{"formula": "reaction Ni(EtCp)2* → Ni(EtCp)* + (EtCp)* on Al/Ni-terminated NiAl(110) precovered with 11.0 H per nm²", "case": "in-plane cell area 1.64 nm²", "xc": "harmonic transition-state theory on r2SCAN+rVV10//rev-vdW-DF2", "remark": "the same calculation in rev-vdW-DF2 missed its lab check on clean surfaces' barriers; may be too fast, as any rise to the separated fragments isn't counted", "log10 of the forward rate constant in s⁻¹ (200 °C)": 3.0, "log10 of the forward rate constant in s⁻¹ (300 °C)": 4.5, "log10 of the forward rate constant in s⁻¹ (400 °C)": 5.5}